Computed values

Sr2TiSnO6 in P4/mmm
functional: DFT-PBEsol
remark: doubtful
m_e*: 1.80 m_e

CaGa2ZrO6 in R32
functional: DFT-PBEsol
m_e*: 0.81 m_e

NaAs in P2₁2₁2₁, no. 19, under an applied pressure of 2 GPa
functional: DFT (LDA)
m_e*: 0.26 m_e

cubic perovskite RbPbCl3 in Pm-3m, at 0.5 GPa
functional: vdW-DF2
m_e*: 0.27 m_e

ordered BeSe₀.₇₅S₁.₂₅ in P1, no. 1
functional: r2SCAN+D3(BJ)-ATM
m_e*: 0.41 m_e

WMo3Te8 in P-6m2, +3% uniaxial strain along [1-100]
functional: DFT (LDA)
remark: doubtful
m_e*: 0.84 m_e

CuInW₂O₈ in P2, no. 3
functional: mBJ
m_e*: 2.63 m_e

CsAuAgCl₃ in Ama2, no. 40, +3.6% biaxial strain in (001), no Poisson relaxation
functional: DFT-PBE
m_e*: 0.99 m_e

YScGaN₃ in P3m1, no. 156, +2% [112̄0] uniaxial strain
functional: DFT-PBE
remark: doubtful
m_e*: 0.35 m_e

ordered Sn₀.₇₅Si₀.₂₅C in P4̄3m, no. 215, under biaxial strain of +1.6% in the (001) plane
functional: DFT (LDA)
m_e*: 0.40 m_e

Ca2ZrTiO6 in P4/mmm
functional: DFT-PBEsol
remark: doubtful
m_e*: 0.65 m_e

Ge5SiN8 in R-3m, -1.2% uniaxial strain along [1-100]
functional: DFT-PBEsol
m_e*: 0.38 m_e

Sc₂Sb₂S₃Te₃ in Cm, no. 8
functional: PBE+D3(BJ)
m_e*: 2.06 m_e

HgZnS2 in P-3m1
functional: rev-vdW-DF2
m_e*: 0.08 m_e

In6AlP7 in I-4m2, +4.5% biaxial strain in the (001) plane
functional: DFT (LDA)
m_e*: 0.06 m_e

cubic SrSnO₃ in Pm3̄m, no. 221
functional: WC
m_e*: 0.16 m_e